Calculated properties

A Ga substitutional on Si (Ga_Si) in ordered Sn0.125Ge0.75Si0.125 [P3m1, No. 156] (1 in 4) was studied in MS2 (remark: doubtful), where its density of states within about 0.4 eV of the Fermi level equals 0.096 states/eV per atom. Within PBE, Ni2TlSe2 [I4/mmm] is found to have a density of states within about 0.4 eV of the Fermi level of 0.956 states/eV per atom. Within r2SCAN, ordered InSe0.25S0.75 [Pm-3m, No. 221] is found to have a density of states within about 0.4 eV of the Fermi level of 0.421 states/eV per atom and a highest zone-centre vibration of the computed cell of 191.0 cm⁻¹. Within revPBE, ScTiB4 [Immm, No. 71] is found to have a density of states within about 0.4 eV of the Fermi level of 0.230 states/eV per atom. Within r2SCAN, C54 TiSi2 (under -3% of biaxial strain in the (010) plane) is found to have a density of states within about 0.4 eV of the Fermi level of 0.324 states/eV per atom. Within PBEsol, AlCu [P4/mmm, No. 123] is found to have a density of states within about 0.4 eV of the Fermi level of 0.301 states/eV per atom, a Drude plasma energy (mean over directions) of 8.393 eV, a Drude plasma energy (in the basal plane) of 7.777 eV, a Drude plasma energy (along c) of 9.506 eV, a resistivity times mean free path, ρλ (mean over directions) of 7.641 10⁻¹⁶ Ω m² and a resistivity times mean free path, ρλ (in the basal plane) of 8.843 10⁻¹⁶ Ω m². Within rSCAN, Ge [Ia-3, No. 206] is found to have a density of states within about 0.4 eV of the Fermi level of 0.145 states/eV per atom. Within PBEsol, a Co substitutional on Mn (Co_Mn) in MnAl6 [Cmcm, No. 63] (1 in 4) is found to have a density of states within about 0.4 eV of the Fermi level of 0.316 states/eV per atom. Within optB88-vdW, a neutral Mo vacancy (V_Mo) (site 3 of 3) in Mo3ReS8 [Pmm2, No. 25] (24-atom cell) is found to have a density of states within about 0.4 eV of the Fermi level of 0.633 states/eV per atom. Within PBEsol, a Ge substitutional on Ga (Ge_Ga) in Cr3Ga [Pm-3n, No. 223] (12.5% Ge) is found to have a density of states within about 0.4 eV of the Fermi level of 0.667 states/eV per atom. A neutral N vacancy (V_N) in Ti2InN [P63/mmc, No. 194] (32-atom cell) was studied in r2SCAN, where its density of states within about 0.4 eV of the Fermi level equals 0.579 states/eV per atom. An O substitutional on N (O_N) (site 1 of 3) in ordered Hf0.6Zr0.4N [R-3m, No. 166] (20% O) was studied in PBEsol, where its density of states within about 0.4 eV of the Fermi level equals 0.339 states/eV per atom. Within PBEsol, Tl [Im-3m] (remark: doubtful) is found to have a density of states within about 0.4 eV of the Fermi level of 0.520 states/eV per atom. Within optB86b-vdW, a Bi substitutional on Te (Bi_Te) in NbWSe3Te [P3m1, No. 156] (25% Bi) is found to have a density of states within about 0.4 eV of the Fermi level of 0.399 states/eV per atom. Within SCAN, S substituting for N (next to 5 Nb and 1 Ta) in TaNb2N3 [Pmn21] (16.7% S) is found to have a density of states within about 0.4 eV of the Fermi level of 0.184 states/eV per atom. A Sc substitutional on Hf (Sc_Hf) (site 2 of 3) in Hf2VC3 [P2/m, No. 10] (12.5% Sc) was studied in r2SCAN, where its density of states within about 0.4 eV of the Fermi level equals 0.296 states/eV per atom. Within PBEsol, a Pb substitutional on Al (Pb_Al) (12-fold site) in Pt3Zn3Al2 [Pm, No. 6] (1 in 8) is found to have a density of states within about 0.4 eV of the Fermi level of 0.296 states/eV per atom. Mo3ReS4Se4 [Pm, No. 6] was studied in PBE+D3(BJ), where its density of states within about 0.4 eV of the Fermi level equals 0.240 states/eV per atom. Within PBE, neutral Ge on the C site (Ge_C) in Si2CGe [R3m, No. 160] (under +0.5% of biaxial strain in the (0001) plane (on the ordered crystal's own axes), 28-atom cell) is found to have a density of states within about 0.4 eV of the Fermi level of 0.193 states/eV per atom. A neutral Hg vacancy (V_Hg) in Na2HgSn [F-43m, No. 216] (32-atom cell) was studied in revPBE+D3(BJ), where its density of states within about 0.4 eV of the Fermi level equals 0.220 states/eV per atom. Within PBE, Sn substituting for Zn in Zn2Al5 [C2/m] (under +1.5% of biaxial strain in the (001) plane ({311} on the underlying cubic axes), 1 in 10) is found to have a density of states within about 0.4 eV of the Fermi level of 0.369 states/eV per atom. Within PBEsol, Hf substituting for Zr (next to 6 N) in Zr5C2N3 [R-3m] (20% Hf) is found to have a density of states within about 0.4 eV of the Fermi level of 0.249 states/eV per atom. Within r2SCAN+rVV10, BeZrB [P-6m2, No. 187] is found to have a density of states within about 0.4 eV of the Fermi level of 0.385 states/eV per atom. Within r2SCAN+SOC, Hf4ZrTi2IrSi8 [Pm, No. 6] is found to have a density of states within about 0.4 eV of the Fermi level of 0.402 states/eV per atom.